DFT results

Formula & Symmetry & System & Theory & Remark & Result \\
\hline
SnInAg$_{2}$Te$_{4}$ & I$\bar{4}$2m & substitutional Bi impurity at the Ag site (Bi$_{\mathrm{Ag}}$), substituted fraction x = 1/8 & HSEsol & - & density of states within about 0.4 eV of the Fermi level 0.234 states/eV per atom \\
perovskite NiLiH$_{3}$ & - & neutral B interstitial defect (B$_{\mathrm{i}}$), 40-atom host supercell & M11-L & - & density of states within about 0.4 eV of the Fermi level 0.165 states/eV per atom \\
L12 Ni$_{3}$Mn & - & substitutional Mg impurity at the Mn site (Mg$_{\mathrm{Mn}}$), Mg doping level: 11.1% & DFT (PBEsol) & - & lattice constant a 3.512 Å; mean distance from the doped site to its 12 nearest neighbours 2.522 Å; change in volume per atom 0.657 % \\
FeNaFr$_{2}$Cl$_{6}$ & Fm$\bar{3}$m & - & DFT (PBEsol) & - & mean electron mass 2.98 electron masses \\
B2 cobalt monoaluminide & - & substitutional As impurity at the Co site (As$_{\mathrm{Co}}$), substituted fraction x = 1/16 & r2SCAN meta-GGA & - & density of states within about 0.4 eV of the Fermi level 0.507 states/eV per atom \\
MoV$_{2}$B$_{4}$ & Immm & - & r2SCAN meta-GGA & - & volume 8.8 Å³ per atom \\
PtPdV6Si2Ge2 & Pm & - & HSE06 hybrid DFT & doubtful: it includes the strain energy of another functional's geometry & energy of formation -0.46 eV per atom \\
InAl$_{3}$Ge$_{4}$O$_{14}$ & R$\bar{3}$m & - & TM & - & volume 9.6 Å³ per atom \\
MgCdB4 & Pmmm & - & r2SCAN meta-GGA & doubtful & energy of mixing from MgB2 and CdB2 in the P6/mmm structure 17.00 meV/atom \\
ZrHfAsP & P$\bar{3}$m1 & substitutional Ti impurity at the Hf site (Ti$_{\mathrm{Hf}}$), substituted fraction x = 1/8 & r2SCAN meta-GGA & - & lattice constant a 3.729 Å; lattice constant c 12.60 Å; mean distance from the doped site to its 6 nearest neighbours 2.614 Å; change in volume per atom -0.702 % \\
Co$_{2}$RuTa(100) slab & I4/mmm & 9.2 Å thick film & DFT-LDA & - & density of states within about 0.2 eV of the Fermi level 1.280 states/eV per atom \\
Fe$_{5}$B$_{2}$ & Cmmm & - & r2SCAN meta-GGA & - & lattice constant a 2.899 Å; lattice constant b 16.40 Å; lattice constant c 2.864 Å; density 7.341 g/cm³; mean distance to the nearest neighbour 2.093 Å; shortest distance between two atoms 1.760 Å \\
Al$_{2}$InP$_{2}$Sb(100) slab & I$\bar{4}$m2 & 6.2 Å thick film & DFT (PBEsol) & - & calculated band gap 0.00 eV \\
Pd$_{3}$Mg$_{9}$Sr & P$\bar{1}$ & neutral missing Mg atom (V$_{\mathrm{Mg}}$) (next to 7 Mg and 3 Pd), 26-atom host supercell & DFT (PBEsol) & - & density of states within about 0.4 eV of the Fermi level 0.461 states/eV per atom \\
rock-salt scandium monoselenide & - & substitutional Ge impurity at the Sc site (Ge$_{\mathrm{Sc}}$), substituted fraction x = 1/16 & HSE06 hybrid DFT & - & density of states within about 0.4 eV of the Fermi level 0.454 states/eV per atom \\
NaCd2InS4 & I-42m & - & HISS & - & calculated smallest direct gap 2.995 eV; hole mass (harmonic mean over directions) 0.581 m_e \\
BeHgS2 & Pna21 & (100) surface, 16.0 Å film & HSE12s & - & calculated band gap 2.76 eV \\
IrBaSbO$_{6}$(11$\bar{2}$0) slab & P312 & 10.6 Å thick film & r2SCAN meta-GGA & - & largest spin moment on one atom 0.558 μB \\
InPt$_{3}$Rh(001) slab & Cmcm & 5.9 Å thick film & HSE12 & - & work function 5.11 eV \\
RhV$_{3}$Hf$_{2}$ & R$\bar{3}$m & - & DFT (PBEsol) & doubtful: the average over energy may be far from the value at the Fermi level itself, and can even change the other way & density of states within about 0.4 eV of the Fermi level 0.906 states/eV per atom \\
In$_{2}$SeS & - & neutral missing In atom (V$_{\mathrm{In}}$) (next to 1 In, 2 S and 1 Se) in a sheet, 32-atom host supercell & HISS & doubtful & ionization potential 6.63 eV \\
PtV$_{2}$(001) slab & Fmmm & 11.7 Å thick film & HSE06 hybrid DFT & doubtful: it includes the strain energy of another functional's geometry & surface energy 3.54 J/m² \\
Ni$_{4}$Ru$_{8}$V$_{3}$Ti & I4/mmm & - & PET-OMat-S (machine-learned potential) & - & bulk modulus 240 GPa \\
W2S3Te & Cm & - & r²SCAN-L & - & hole mass (harmonic mean over directions) 0.885 m_e \\
Ir$_{4}$VLa$_{2}$Si$_{3}$ & P$\bar{4}$m2 & neutral interstitial Ir (Ir$_{\mathrm{i}}$), 30-atom host supercell & r2SCAN meta-GGA & doubtful: the cells may be in different spin or electronic states, so their differences needn't come from the stated change & spin polarisation near the Fermi level -1.20 %; net spin moment of the cell 1.477 μB \\
Hf10In3Sb3 & P-62m & Ga substituting for In, 1 in 6 & PET-OMat-S (machine-learned potential) & - & substitution energy -0.86 eV \\
NiPdRu$_{2}$Si$_{4}$ & Pm & - & r2SCAN meta-GGA & - & volume 13.4 Å³ per atom \\
CoHfSi & Pnma & substitutional Al impurity at the Co site (Al$_{\mathrm{Co}}$), substituted fraction x = 1/8 & SevenNet-l3i5 (machine-learned potential) & - & substitution energy 0.78 eV \\
SnAs & - & (110) film, about 12 Å thick, with Si for the outermost Sn & WC & - & calculated band gap 0.00 eV \\
Y4SnC2Bi & P-6m2 & - & r²SCAN+D3(BJ)-ATM & - & density of states within about 0.2 eV of the Fermi level 0.332 states/eV per atom \\
ZnMgCdS$_{3}$ & Pm & - & DFT-LDA & doubtful: it includes the strain energy of another functional's geometry & energy of mixing from CdZn2S3 and CdMg2S3 in the R3m structure 5.250 meV/atom \\
UAsTe & P4/nmm & substitutional Se impurity at the Te site (Se$_{\mathrm{Te}}$), substituted fraction x = 1/8 & r2SCAN meta-GGA & - & density of states within about 0.4 eV of the Fermi level 0.990 states/eV per atom; spin polarisation near the Fermi level 82.49 %; net spin moment of the cell 20.19 μB; largest spin moment on one atom 2.445 μB \\